Formula; Symmetry; System; Functional; Result; observed
cubic Cu3N; -; shear strain of +1.8% between the [001] and [110] directions; HSE06 hybrid DFT; "calculated E_g (direct) 1.687 eV; E_strained − E_unstrained 0.319 meV per atom; τ_shear 0.408 GPa"; Cu3N (Pm-3m): smallest direct gap 2.22 eV (film, deposited at N2 flow ratio 0.7, 5.0 Pa, Tauc plot)
TiB; Pnma; +2.4% biaxial strain in the (010) plane; DFT-LDA; electronic density of states near the Fermi level (within about 0.2 eV) 0.551 states/eV per atom; -
V6WFe; Amm2; +1% biaxial strain in the (001) plane, other dimensions held; SG4; electronic density of states near the Fermi level (within about 0.2 eV) 1.108 states/eV per atom; -
ordered CdS0.25Se0.5Te0.25; P4/mmm; -; DFT (PBEsol); electronic density of states near the Fermi level (within about 0.2 eV) 0.209 states/eV per atom; -